Simulation summary

Calculations on CaSn$_{5}$Te$_{6}$ (C2/m) with r²SCAN+rVV10 yield a volume of 32.0 Å³ per atom. Calculations on Ce$_{3}$K$_{3}$PaSe$_{8}$ (R-3m) with r²SCAN+rVV10 yield a volume of 32.9 Å³ per atom. With DFT (r2SCAN), we obtain for Au$_{6}$Ba$_{2}$SiSn (R-3m) a volume of 25.1 Å³ per atom. With DFT (r2SCAN), we obtain for AsHgKO$_{4}$ (I-4) a volume of 19.5 Å³ per atom.